Computed values

N on O's site in amorphous In-Ga-Zn oxide (In:Ga:Zn = 1:2:1), at an O site originally bonded to Ga at 1.85 Å, Ga at 1.86 Å, In at 2.22 Å, Fermi level at the conduction band minimum, against ½N2 and ½O2 | DFT (r2SCAN) (remark: a learned potential made the glass; not checked against measurements, and a related check on crystals missed; a single hole may be bound too weakly; one site in one model) | formation energy (charge 0): 4.53 eV
Al(N(CH$_3$)$_3$) adsorbate on RhAl(110) with mixed Al/Rh termination | rev-vdW-DF2 (remark: this method missed its lab check) | formation energy (against Al(s), CH4(g), NH3(g) and H2(g)): 0.55 eV